Computed values

crystal & symmetry & case & experiment & method & result \\
\hline
In3P2 & R-3m & - & - & r²SCAN+rVV10 & density 5.35 g cm⁻³; ΔE vs. competing phases 105 meV per atom; cohesive energy 3.18 eV per atom; DOS at the Fermi level 0.18 per eV per atom \\
Ti$_{2}$O$_{3}$ & Cc, monoclinic & - & Ti2O3 (corundum type, R-3c): density 4486 kg/m³ & r²SCAN+U & density 4.22 g cm⁻³ \\
Na2WSe3S & Pnma & no spin & - & r2SCAN & density 4.07 g cm⁻³; cohesive energy 3.82 eV per atom \\
MnPd$_{7}$ & Fm-3m, cubic & - & - & r2SCAN & density 11.13 g cm⁻³; ΔE vs. competing phases -1 meV per atom; cohesive energy 4.19 eV per atom; DOS at the Fermi level 1.10 per eV per atom \\
LaMnN2 & Pmmn & - & - & r2SCAN & density 6.86 g cm⁻³; cohesive energy 5.33 eV per atom \\
Li$_{2}$Ti$_{2}$VN$_{5}$ & P2$_{1}$/c, monoclinic & - & - & r2SCAN & density 3.54 g cm⁻³; ΔE vs. competing phases 16 meV per atom; cohesive energy 5.47 eV per atom \\
Sn$_{2}$GeAs$_{4}$ & C2/m, monoclinic & no spin & - & r²SCAN+rVV10 & density 5.20 g cm⁻³; cohesive energy 3.34 eV per atom \\
PrCd$_{3}$ & Fm-3m, cubic & - & - & r2SCAN & density 8.21 g cm⁻³; ΔE vs. competing phases 10 meV per atom; DOS at the Fermi level 0.33 per eV per atom \\